DFT results

Task: estimate the rev-vdW-DF2 result for the cyclo[CH(SiI3)CHCHCHCH](a) → Cp(a) + SiI3(a) step on a NiSi(111) slab with mixed Ni–Si termination (remark: not checked against measurements).
Answer: reaction energy (each species adsorbed separately) -1.14 eV

Task: estimate the r2SCAN+rVV10 result for the reaction MoCp2H2 → C10H11Mo* + H* (by C-H scission; MoCp2H2 = bis(cyclopentadienyl)dihydridomolybdenum) on bare Mo(110) slab (1.12 nm² cell) (remark: this method missed its lab check on barriers; the adsorbed molecule has a nearly broken bond).
Answer: activation barrier (from the adsorbed state) 0.50 eV

Task: estimate the B2GP-PLYP-D3(BJ)//ωB97X-D3(BJ) result for the gas-phase dissociative electron attachment e⁻ + Rh(hfac)(C2H4)2 → Rh(hfac)(C2H4)⁻ + C2H4 (hfac: hexafluoroacetylacetonato) (remark: not checked against measurements).
Answer: thermochemical threshold energy at 0 K 0.02 eV

Q: What does rev-vdW-DF2 give for SiH2OC(CH3)(CHC(CH3)(O)) adsorbed on Ir(211) (remark: a pose with a barely broken bond is lower; some starts fell apart, so it may be short-lived)?
A: The longest Si-H bond length within the adsorbate is 1.51 Å.

Task: estimate the r²SCAN result for an In atom (bonded to 5 O; 3.95 Å from the defect) at an O vacancy holding one H (charge -1; as H on metal; the missing O was bonded to 3 In; nearest metals In at 1.8 Å, In at 1.9 Å, In at 2.2 Å, In at 3.5 Å and In at 3.5 Å) in amorphous In2O3 (a-In2O3) (remark: such values missed their lab check, which had only other elements; a learned potential made the glass; it may ionize in a larger cell; metals trap two of the electrons, and in HSE06 such forms are almost never as stable as charge +1).
Answer: quadrupole coupling C_Q of ¹¹⁵In 227 MHz and field-gradient asymmetry η 0.65

Q: What does r²SCAN give for Fe on Cd's site at the coherent twin boundary on (111) in CdTe (F-43m) (a rotation twin, charge +1)?
A: The magnetic moment of Fe (on the site nearest the fault plane) is 3.70 μB and the magnetic moment of Fe (far from the fault) is 3.70 μB.

Task: estimate the ωB97M-V//ωB97X-D3(BJ) result for gaseous ZrCl2(OH)2 (name: dichlorodihydroxozirconium).
Answer: Cl 3p share of the orbital emptied by vertical ionization 94 %, O 2p share of the orbital emptied by vertical ionization 5 % and root-mean-square radius of the orbital emptied by vertical ionization 2.2 Å

Task: estimate the RPBE//rev-vdW-DF2 result for MoO2Br on Mo/N-terminated β-Mo2N(001) (remark: the same calculation in rev-vdW-DF2 missed its lab check on binding energies).
Answer: harmonic free energy of adsorption at 10 Pa (200 °C) -2.36 eV, harmonic free energy of adsorption at 10 Pa (300 °C) -2.05 eV and harmonic free energy of adsorption at 10 Pa (400 °C) -1.75 eV

Q: What does ωB97M-V/SMD//B3LYP-D4 with 12 explicit outer waters give for aqueous [GaF(OH)(H2O)4]⁺ (octahedral, singlet)?
A: The total intrinsic atomic orbital charge on the outer waters is 0.39 e.

Task: estimate the ωB97M-V/SMD//B3LYP-D4 result for the intermediate in the aqueous oxidation of the Si-Si bond of SiH2-SiH2 in the ring SiH2(SiH2)3 (a cluster model of amorphous silicon) by peracetic acid (3 further explicit waters, etchant at 1 mol/L, multistep oxidation; at this point: with the bond whole).
Answer: Si-Si Wiberg bond order (bond to the leaving group) 0.90, intrinsic atomic orbital charge on the central Si 0.14 e and intrinsic atomic orbital charge on the leaving Si 0.48 e

Task: estimate the r2SCAN+rVV10 result for polar orthorhombic (Pca21) Hf0.5Zr0.5O2 with Y on 3.12% of the cation sites, Sc on 3.12% of the cation sites and compensating vacancies on 1.56% of the O sites (stress-free, one quasi-random Hf15Zr15YScO63 cell, uniform polarization reversal with the polar and spacer layers swapping roles) (remark: not checked against measurements; the band's highest image may be no saddle; another path to the same state is lower).
Answer: switching barrier 105.7 meV per formula unit

Task: estimate the LDA result for tetragonal (P42/nmc) HfO2 with Al on 12.5% of the cation sites and compensating vacancies on 3.12% of the O sites, with the dopants clustered on neighbouring sites (stress-free, Hf28Al4O62 cell) (remark: the same calculation in r2SCAN+rVV10 missed its lab check; the tetragonal cell is distorted, and is tetragonal only on average).
Answer: mean static permittivity (at fixed strain) 31.3, lowest principal static permittivity (at fixed strain) 18.3, middle principal static permittivity (at fixed strain) 28.0 and highest principal static permittivity (at fixed strain) 47.4